Relaxed structures from a DFT study of the reaction Ga(CH3)3(g) + H* → Ga(CH3)2* + CH4(g) (exchange with a surface group; the two bonds swap partners) at a surface Ge atom on H-covered Ge(111)

They can include metastable forms and reference structures, such as a clean host or a free molecule. Learned potentials proposed many of the starting structures, and made any amorphous part.

A slab (C3GaGe72H27), relaxed in r2SCAN+rVV10 with the first 27 atoms held:
103
Lattice="12.0007 0 0 -6.0004 10.3929 0 0 0 30" pbc="T T F"
H 0 0 6
H 4 0 6
H 8.001 0 6
H -2 3.464 6
H 2 3.464 6
H 6 3.464 6
H -4 6.929 6
H 0 6.929 6
H 4 6.929 6
Ge 0 0 7.54
Ge 4 0 7.54
Ge 8.001 0 7.54
Ge -2 3.464 7.54
Ge 2 3.464 7.54
Ge 6 3.464 7.54
Ge -4 6.929 7.54
Ge 0 6.929 7.54
Ge 4 6.929 7.54
Ge 0 2.309 8.357
Ge 4 2.309 8.357
Ge 8.001 2.309 8.357
Ge -2 5.774 8.357
Ge 2 5.774 8.357
Ge 6 5.774 8.357
Ge -4 9.238 8.357
Ge 0 9.238 8.357
Ge 4 9.238 8.357
Ge 0.003 2.308 10.795
Ge 4.004 2.31 10.794
Ge 8.003 2.308 10.794
Ge -1.997 5.771 10.794
Ge 2.003 5.772 10.795
Ge 6.003 5.773 10.795
Ge -3.998 9.237 10.794
Ge 0.003 9.236 10.795
Ge 4.001 9.237 10.794
Ge 2.006 1.153 11.609
Ge 6.005 1.153 11.611
Ge 10.004 1.153 11.612
Ge 0.005 4.616 11.615
Ge 4.004 4.618 11.615
Ge 8.005 4.616 11.611
Ge -1.996 8.079 11.609
Ge 2.003 8.08 11.614
Ge 6.003 8.082 11.609
Ge 2.01 1.151 14.054
Ge 6.007 1.151 14.057
Ge 10.006 1.151 14.057
Ge 0.007 4.614 14.062
Ge 4.008 4.617 14.062
Ge 8.007 4.615 14.057
Ge -1.997 8.077 14.054
Ge 2.004 8.079 14.062
Ge 6.005 8.083 14.054
Ge 0.011 -0.001 14.87
Ge -1.993 3.459 14.877
Ge 2.011 3.457 14.879
Ge 6.009 3.46 14.877
Ge -3.997 6.924 14.87
Ge 0.004 6.924 14.879
Ge 4.009 6.928 14.88
Ge -1.991 10.384 14.87
Ge 2.007 10.389 14.877
Ge 0.015 0.001 17.308
Ge 2.016 3.441 17.323
Ge -1.992 3.459 17.318
Ge 6.011 3.458 17.318
Ge -3.998 6.925 17.309
Ge -0.01 6.927 17.324
Ge 4.022 6.938 17.325
Ge -1.989 10.381 17.309
Ge 2.01 10.389 17.318
Ge 2.011 5.768 18.048
Ge 0.008 2.305 18.107
Ge 4.022 2.29 18.102
Ge 8.012 2.303 18.103
Ge -2.007 5.765 18.101
Ge 6.012 5.765 18.107
Ge -3.99 9.232 18.096
Ge 0.012 9.234 18.107
Ge 4.018 9.249 18.101
H 0.012 2.297 19.648
H 4.034 2.265 19.64
H 8.014 2.301 19.645
H -2.031 5.768 19.639
H 2.013 5.763 19.608
H 6.02 5.768 19.649
H -3.988 9.231 19.638
H 0.009 9.235 19.649
H 4.038 9.27 19.638
H 2.424 8.299 21.325
H 2.469 3.25 21.378
H 3.997 4.153 21.354
H -0.385 4.864 21.371
H -0.399 6.639 21.355
H 3.973 7.434 21.374
Ga 2.013 5.775 21.68
C 3.013 4.086 21.821
C 0.051 5.758 21.819
C 2.973 7.488 21.808
H 3.169 3.851 22.878
H -0.231 5.766 22.876
H 3.087 7.756 22.863

A slab (C2GaGe72H23), relaxed in r2SCAN+rVV10 with the first 27 atoms held:
98
Lattice="12.0007 0 0 -6.0004 10.3929 0 0 0 30" pbc="T T F"
H 0 0 6
H 4 0 6
H 8.001 0 6
H -2 3.464 6
H 2 3.464 6
H 6 3.464 6
H -4 6.929 6
H 0 6.929 6
H 4 6.929 6
Ge 0 0 7.54
Ge 4 0 7.54
Ge 8.001 0 7.54
Ge -2 3.464 7.54
Ge 2 3.464 7.54
Ge 6 3.464 7.54
Ge -4 6.929 7.54
Ge 0 6.929 7.54
Ge 4 6.929 7.54
Ge 0 2.309 8.357
Ge 4 2.309 8.357
Ge 8.001 2.309 8.357
Ge -2 5.774 8.357
Ge 2 5.774 8.357
Ge 6 5.774 8.357
Ge -4 9.238 8.357
Ge 0 9.238 8.357
Ge 4 9.238 8.357
Ge 0.003 2.308 10.795
Ge 4.003 2.309 10.794
Ge 8.002 2.308 10.794
Ge -1.998 5.773 10.795
Ge 2.002 5.773 10.795
Ge 6.003 5.772 10.794
Ge -3.998 9.238 10.795
Ge 0.003 9.237 10.794
Ge 4.002 9.237 10.794
Ge 2.006 1.154 11.613
Ge 6.004 1.152 11.612
Ge 10.004 1.153 11.611
Ge 0.003 4.616 11.61
Ge 4.004 4.617 11.612
Ge 8.004 4.616 11.611
Ge -1.996 8.082 11.611
Ge 2.004 8.082 11.612
Ge 6.004 8.081 11.608
Ge 2.009 1.155 14.06
Ge 6.006 1.151 14.059
Ge 10.005 1.152 14.057
Ge 0.006 4.614 14.056
Ge 4.006 4.618 14.058
Ge 8.007 4.615 14.057
Ge -1.993 8.081 14.058
Ge 2.008 8.079 14.058
Ge 6.004 8.079 14.053
Ge -1.992 3.46 14.877
Ge 2.008 3.465 14.88
Ge 6.007 3.46 14.874
Ge -3.994 6.926 14.866
Ge 0.009 6.922 14.87
Ge 4.008 6.924 14.88
Ge -5.991 10.388 14.865
Ge -1.992 10.389 14.881
Ge 2.007 10.388 14.876
Ge -1.993 3.459 17.32
Ge 2.003 3.486 17.324
Ge 6.008 3.461 17.316
Ge -3.993 6.924 17.305
Ge 0.028 6.904 17.31
Ge 3.986 6.912 17.323
Ge -5.991 10.385 17.301
Ge -1.989 10.388 17.325
Ge 2.011 10.386 17.319
Ge 0.013 2.298 18.089
Ge 4.002 2.311 18.096
Ge 8.008 2.303 18.1
Ge -1.99 5.774 18.088
Ge 6.007 5.773 18.089
Ge -3.993 9.231 18.093
Ge 0.015 9.217 18.093
Ge 4.016 9.228 18.09
Ge 2.011 5.773 18.205
H 0.012 2.266 19.632
H 4.009 2.318 19.643
H 8.013 2.307 19.643
H -2.007 5.784 19.631
H 6.028 5.762 19.633
H -4.002 9.227 19.636
H 0.031 9.201 19.64
H 4.028 9.246 19.633
Ga 1.897 5.842 20.645
H -0.198 4.349 20.938
H 4.249 6.769 21.122
C 0.365 5.04 21.563
C 3.287 6.803 21.631
H 2.992 7.854 21.704
H -0.309 5.845 21.871
H 0.695 4.522 22.466
H 3.395 6.413 22.644
